Compound & System & Theory & Remark & Result \\
\hline
bare molybdenum(110) & reaction MoCl5 → MoCl4* + Cl* at a full inhibitor layer of 3-hexyne (bound by hexyne → C6H9* + ½ H2; 3.3 per nm²), lateral cell area: 1.54 nm² & r2SCAN+rVV10 & not checked against measurements; a product has no bond to the surface, and might desorb & energy of the adsorbed products relative to the separated reactants -2.23 eV \\
HCO* dissociation to CH* + O* at the (0001) surface of ruthenium & - & r2SCAN+rVV10//rev-vdW-DF2 & not checked against measurements & ΔE$_{rxn}$ (species adsorbed separately) -1.51 eV \\